First-principles data

[HSE06] CsSnF3 (R3m): theoretical band gap = 4.1 eV
[r2SCAN+rVV10] RbSiN2H (Pca2_1), plane: (0 1 0), along: 1 0 0: ideal shear strength = 2 GPa, shear strain at the peak stress = 10 %
[r2SCAN] NiBaN (Pbcm): net moment = 0.0 μB per atom
[r2SCAN] CaPtAlSi2 (I4mm), (112) surface: surface energy = 1.0 J/m²